Simulation summary

crystal; case; method; remark; result
a free-standing (111) film of 5 cation layers cut from monoclinic (P21/c) ZrO2; with 6 H2O taken up on each face per 49 Å² cell; r2SCAN+rVV10; not checked against measurements; "eff. coordination no., cation layer 1 from the surface, avg. of both faces 6.8; eff. coordination no., cation layer 2 from the surface, avg. of both faces 6.6; eff. coordination no., cation layer 3 from the surface, avg. of both faces 6.7"
the reaction N2H4* → 2 NH2* on Ru(0001) precovered with 1.9 acac per nm²; 1.59 nm² cell, acac: acetylacetonate; harmonic transition-state theory on RPBE//rev-vdW-DF2; any barrier to entering the layer is left out; log10 γ (reaction probability per gas-phase collision with the surface, no blocking by the layer, 300 °C) -0.3
elementary step CH3CH(CH3)NCHCH* → CH3CH(CH3)N* + C2H2* on NiSi(111) with mixed Ni/Si termination; -; r2SCAN+rVV10//rev-vdW-DF2; not checked against measurements; energy of reaction with all species adsorbed separately -0.23 eV
gas-phase bond fission of InCl(NH2)2 yielding In(NH2)2 + Cl; -; PBE0-D3(BJ)//ωB97X-D3(BJ); not checked against measurements; ΔE_diss(0 K) 3.98 eV
amorphous In-Ga-Zn oxide (In:Ga:Zn = 2:2:1); "O atom (bonded to 4 In; 2.81 Å from the defect) at interstitial H (charge +1; as a hydroxyl; nearest metals In at 2.6 Å, Ga at 2.6 Å, In at 2.7 Å, Ga at 2.7 Å and Ga at 3.0 Å)"; r2SCAN; "not checked against measurements; a learned potential made the glass; without the cell's charged background, about 0.2 eV higher per unit of positive charge; with the core hole its sign may differ"; "initial-state O 1s core-level shift (CLS) from the mean O binding energy in the defect-free film 0.30 eV; initial-state ΔBE(O 1s) vs. the same atom without the defect 0.16 eV"
gas-phase reaction Nb(NMe2)5 + H2 → NbH(NMe2)4 + HNMe2; -; transition-state theory on ωB97M(2)//PBE0-D3(BJ); not checked against measurements; "log10 of the reaction frequency per molecule (s⁻¹) in 100 Pa of co-reactant at 200 °C -6.3; log10 of the reaction frequency per molecule (s⁻¹) in 100 Pa of co-reactant at 300 °C -4.5; log10 of the reaction frequency per molecule (s⁻¹) in 100 Pa of co-reactant at 400 °C -3.3"
a-SiCN:H with 21 at.% H (modeled as Si46N32C26H28); one Xe atom; rev-vdW-DF2 on r2SCAN+rVV10 geometries; "not checked against measurements; the glass is a bond-switching model; in some cells counted from a lower form of the glass"; solution energy at the most stable site (relative to the free gas, negative if bound, median of 5 cells) -0.15 eV
O vacancy near the interface of SiO2 on the ±c polar faces of 4H-SiC; 0.7 Å into the amorphous SiO2 from interface 2, the C face, (000-1), of 4H-SiC against SiO2, at a site bonded to 1 C + 1 Si; HSE06; "one site in one model; one charge is only metastable; the defect moves or rebonds away from this site; this method missed its lab check"; "0/-2 CTL referenced to the 4H-SiC VBM 3.61 eV; EC − ε(0/-2) of 4H-SiC -0.48 eV; (0/-2) charge transition level above the a-SiO2 VBM 5.93 eV; (0/-2) charge transition level below the CBM of amorphous SiO2 1.54 eV; -1/-2 CTL referenced to the 4H-SiC VBM 3.26 eV; EC − ε(-1/-2) of 4H-SiC -0.12 eV"
the gas-phase reaction W(C6H6)(CO)3 → W(CO)3 + C6H6; -; a collision-limit estimate on ωB97M-V//PBE0-D3(BJ); not checked against measurements; "log10 of the upper limit to the high-pressure-limit rate constant (s⁻¹) at 200 °C -17.9; log10 of the upper limit to the high-pressure-limit rate constant (s⁻¹) at 300 °C -11.5; log10 of the upper limit to the high-pressure-limit rate constant (s⁻¹) at 400 °C -7.0"
H_i near the m-HfO2(001)/a-SiO2 interface; 4.4 Å into the amorphous SiO2 from interface 2, bonded to 1 O at charge +1, bonded to 1 Si at charge -1; HISS; "one site in one model; its depth differs with its charge; the same calculation in HSE06 missed its lab check"; effective electron correlation energy, U_eff, of the defect in charge state 0 -1.91 eV
Si3N4 on the polar faces of Al0.25Ga0.75N; "N vacancy (charge +3; 2.3 Å into the amorphous Si3N4 from the interface at the N face (000-1) of Al0.25Ga0.75N; nearest its centre are N at 1.7 Å, Si at 2.2 Å and Si at 2.3 Å) in a stack"; PBEsol on HSE06 geometries; "atoms' shifts narrowly missed their lab check; one small model of the interface; includes a wider rearrangement of the stack"; defect-induced initial-state N 1s core-level shift for one atom 3.5 Å from the defect center 0.70 eV
the gas-phase reaction AuMe(PH3) → AuMe + PH3; -; a collision-limit estimate on r2SCAN-D4//PBE0-D3(BJ); not checked against measurements; "log10 of the upper limit to the high-pressure-limit rate constant (s⁻¹) at 200 °C 0.5; log10 of the upper limit to the high-pressure-limit rate constant (s⁻¹) at 300 °C 3.4; log10 of the upper limit to the high-pressure-limit rate constant (s⁻¹) at 400 °C 5.4"